Computed values

We ran DFT-PBE on TiZrO4 (P2_1) and found that its mean distance d_avg of the 7 nearest atoms from the Ti site is 2.071 Å.